DFT results

* LiAsSe2 (C2/m), neutral Se vacancy (6-fold site), 32-atom cell, from the pure elements: DFT (PBEsol) formation enthalpy 1.12 eV
* PbGe3O8 (Immm), neutral Ge vacancy (site 2 of 2), 24-atom cell, from the pure elements: SevenNet-l3i5 (machine-learned potential) formation enthalpy 10.06 eV
* trigonal In₃P₂As (P3̄m1, trigonal), neutral phosphorus self-interstitial, 24-atom cell, from the pure elements: PET-MAD-S 1.6 (machine-learned potential) formation enthalpy 0.99 eV
* monoclinic Al₂LiNaO₄ (C2/m, monoclinic), neutral antisite sodium on the lithium sublattice, 32-atom cell, from the pure elements: DFT (PBEsol) formation enthalpy 0.79 eV
* tetragonal ReWO₆ (P4/mmm, tetragonal), neutral antisite rhenium on the tungsten sublattice, 32-atom cell, from the pure elements: DFT (PBE) (remark: doubtful) formation enthalpy 2.19 eV
* TaMoN2 (P3m1), neutral Mo vacancy (site 2 of 2), 32-atom cell, from the pure elements: DFT (PBE) formation enthalpy 0.60 eV
* TaNb2N3 (Amm2), neutral Ta vacancy, 30-atom cell, from the pure elements: DFT (PBE) (remark: doubtful: it includes the strain energy of another functional's geometry) formation enthalpy 3.06 eV
* 1T-hafnium disulfide (P3̄m1, trigonal), neutral sulfur self-interstitial, under -1% of biaxial strain in the (0001) plane, 27-atom cell, Hf-rich: DFT (r2SCAN) (remark: doubtful: it includes the strain energy of another functional's geometry) formation enthalpy 5.13 eV
* rhombohedral ordered Ga₀.₅Al₁.₅O₃ (R3, rhombohedral), neutral vacancy on the gallium sublattice, 40-atom cell, from the pure elements: DFT (r2SCAN) formation enthalpy 9.38 eV
* triclinic Al₃Ag (P1̄, triclinic), neutral antisite aluminum on the silver sublattice, 32-atom cell, Ag-rich: PET-OMAD-S (machine-learned potential) formation enthalpy 0.26 eV
* monoclinic ordered GaP₀.₂As₀.₈ (Cm, monoclinic), neutral vacancy on the arsenic sublattice (site 1 of 4), 30-atom cell, from the pure elements: DFT (PBEsol) formation enthalpy 3.09 eV
* monoclinic Al₅GaN₆ (Cm, monoclinic), neutral vacancy on the nitrogen sublattice (site 6 of 6), 36-atom cell, from the pure elements: DFT (PBE) formation enthalpy 5.74 eV